r2SCAN meta-GGA gives NaAsTe [R-3, No. 148] a density of 3.93 g/cc, a formation energy with respect to competing phases of 15 meV atom⁻¹ and a cohesive energy of 2.64 eV/atom.
r²SCAN+rVV10 predicts that the (110) face of Na₂MgCl₄ [Imma, No. 74] has a surface energy σ of 0.27 J m-2.
r2SCAN meta-GGA gives LiLuMgN₂ [P3m1, No. 156] an enthalpy of formation of -1.25 eV/atom.
r²SCAN+rVV10 predicts that Zn₃WN₄ [Pmn2₁, No. 31] has a magnetization M of 0.00 Bohr magnetons per atom.
DD-r²SCANH with spin-orbit coupling predicts that PbSc₂Se₄ [Pnma, No. 62] has a calculated band gap Eg of 1.83 eV.
r2SCAN meta-GGA predicts that Pt₅Al₂ [Ibam, No. 72] has a magnetization M of 0.00 Bohr magnetons per atom.
r2SCAN meta-GGA predicts that the (10-1) surface of Cu4Mo5O17 [P-1] has a surface energy σ of 0.45 J m-2.
r2SCAN meta-GGA gives the (101) face of CsAg₇Bi₈F₃₂ [I4/mmm, No. 139] a surface energy σ of 0.32 J m-2.
r2SCAN meta-GGA predicts that a neutral N monovacancy (VN) in TaRe₄N₃ [P-6m2, No. 187] (at the N-rich extreme) has a defect formation energy of -0.19 eV.
r2SCAN meta-GGA predicts that V₅W₄S [Cmcm, No. 63] has an elongation of the equilibrium crystal shape of 1.03, an equilibrium crystal shape (ECS) flatness of 1.96, a surface area fraction of the dominant form on the equilibrium crystal shape of 48 %, an average surface energy of the equilibrium crystal shape of 2.17 J m-2, an energy of formation of a 5 nm nanocrystal of 0.007 eV/atom and an equilibrium morphology sphericity of 0.83.
r2SCAN meta-GGA gives BaPtSi [Cmce, No. 64] an enthalpy of formation of -1.01 eV/atom.
r2SCAN meta-GGA gives the (10-11) face of DyCuO₂ [P6₃/mmc, No. 194] a surface energy σ of 1.18 J m-2.